First-principles data

r2SCAN+rVV10 run on zinc-blende HgSe (F-43m) finished: formation energy = -0.2 eV per atom [expt.: formation enthalpy -59 kJ/mol, or -0.306 eV/atom (cubic)]
r2SCAN+U run on NiMnIn2O6 (nickel manganese indium oxide) (P21/c) finished: net magnetic moment = 0.5 μB per atom
r2SCAN+U run on Pb4BiFeTi4O15 (Cmm2) finished: largest atomic moment = 3.77 μB, magnetisation = 0.00 T, lead of parallel spins over the best other order = -19 meV per magnetic atom
r²SCAN run on Ca4Mg3H14 (calcium magnesium hydride) (P-62m) finished: density = 1.79 g/cm³, energy above competing phases = 1 meV/atom, cohesive energy = 2.70 eV/atom
r2SCAN+DMFT at 600 K with a fixed double counting, paramagnetic run on ScHf4NbSi4 (scandium hafnium niobium silicide) (P4/m) finished: paramagnet's gap by DMFT = 0.0 eV, mass enhancement by DMFT = 1.01, electronic heat capacity coefficient γ by DMFT, per formula unit = 19.1 mJ/(mol K²), largest instantaneous local moment along one axis by DMFT = 1.70 μB, paramagnet's largest lasting local moment along one axis by DMFT = 0.08 μB
r²SCAN run on GeIrO4 (Cmmm) (remark: the magnetic order is undecided) finished: largest atomic moment = 0.36 μB, magnetisation = 0.00 T, size of the spin polarisation at Fermi level = 0.00 %, lead of parallel spins over the best other order = -4 meV per magnetic atom
HSE06 run on Ag2HgSiSe4 (I-4) finished: volume = 26 Å³ per atom
r²SCAN run on SiPN3 (Pmn21) finished: shear modulus = 117 GPa, Young's modulus = 279 GPa